First-principles data

When a Ga atom (bonded to 4 O; 3.03 Å from the defect) at interstitial H (charge -1; as a hydroxyl; nearest metals Zn at 2.2 Å, Ga at 2.5 Å, Zn at 2.5 Å, Zn at 2.7 Å and Ga at 3.0 Å) in amorphous gallium zinc oxide with an atomic Ga:Zn ratio of 1:1 is calculated with LAK on r2SCAN geometries (remark: such values missed their lab check; a learned potential made the glass; metals trap two of the electrons; the sign means little, as η is near 1), the C_Q (e²qQ/h) of ⁷¹Ga is 14.4 MHz.